Computed values

crystal	space group	case	theory	result
Ag2 Ga1 In1 Se2 Te2	#5	at 300 K	r2SCAN+rVV10	cubic forces at classical thermal displacements percent of harmonic 23; four phonon percent of heat carrying phonons scattering 33; tunnelling percent of conductivity 19
As4 I1 K1 O6	#191	at 300 K	r2SCAN+rVV10	cubic forces at classical thermal displacements percent of harmonic 15; four phonon percent of heat carrying phonons scattering 23; tunnelling percent of conductivity 11
cesium iodate (CsIO3)	#160	mobile electrons	HSE06 + spin-orbit coupling	Seebeck coefficient at 300 K (doping 1e+18 per cm³) -444 μV/K; Seebeck coefficient at 300 K (doping 1e+19 per cm³) -249 μV/K; Seebeck coefficient at 300 K (doping 1e+20 per cm³) -86 μV/K; Seebeck coefficient at 300 K (doping 1e+21 per cm³) -32 μV/K
MAX-phase Ta2GaC	-	at 600 K	r2SCAN	cubic forces at classical thermal displacements percent of harmonic 18; four phonon percent of heat carrying phonons scattering 14; tunnelling percent of conductivity 2
gadolinite-(Y) (Y2Be2FeSi2O10)	-	-	r2SCAN+U	rms displacement at 298 K (Y, a) 0.065 Å; rms displacement at 298 K (Y, b) 0.064 Å; rms displacement at 298 K (Y, c) 0.061 Å; rms displacement at 298 K (Be, a) 0.067 Å; rms displacement at 298 K (Be, b) 0.073 Å; rms displacement at 298 K (Be, c) 0.069 Å
Mg2HgTe3	Cc	electrons	r2SCAN + spin-orbit coupling	Seebeck coefficient at 900 K (doping 1e+18 per cm³) -454 μV/K; Seebeck coefficient at 900 K (doping 1e+19 per cm³) -268 μV/K; Seebeck coefficient at 900 K (doping 1e+20 per cm³) -148 μV/K
Ca2Zr7O16 (calcium zirconium oxide)	#148	mobile electrons	HSE06 + spin-orbit coupling	Seebeck coefficient at 900 K (doping 1e+18 per cm³) -785 μV/K; Seebeck coefficient at 900 K (doping 1e+19 per cm³) -586 μV/K; Seebeck coefficient at 900 K (doping 1e+20 per cm³) -388 μV/K; Seebeck coefficient at 900 K (doping 1e+21 per cm³) -187 μV/K
yttrium(III) bromide (YBr3)	#148	mobile electrons	HSE06 + spin-orbit coupling	highest power factor over relaxation time (300 K) 25 ×10¹⁰ W/(m K² s); highest power factor over relaxation time (600 K) 39 ×10¹⁰ W/(m K² s); highest power factor over relaxation time (900 K) 45 ×10¹⁰ W/(m K² s)
Li1 Mo1 O6 P1	#14	-	r2SCAN	strongest infrared line 940 cm-1; strongest infrared line's intensity 1989 km/mol; total infrared intensity 8581 km/mol; highest polar longitudinal frequency 1143 cm-1
scandium digermanide (ScGe2)	#63	at 300 K	r2SCAN	median free path (heat carriers) 32 nm; median speed (heat carriers) 2.8 km/s; median lifetime (heat carriers) 11 ps
1T-zirconium(IV) sulfide	-	S 2p3/2 core-level photoemission	HSE06	binding energy from the valence band top 160.03 eV
Ba2 Co1 O6 Te1	#225	-	r2SCAN+U	mean on site force constant (Ba) 122 N/m; mean on site force constant (Co) 124 N/m; mean on site force constant (Te) 696 N/m; mean on site force constant (O) 172 N/m